formula & space group & theory & mean density of states in a window of roughly ±0.2 eV centred on E$_F$ [states/eV per atom] \\
\hline
TiPtHg & P4/nmm & SG4 & 0.891 \\
intermetallic Ni$_5$Sn & R32 & r²SCAN & 1.265 \\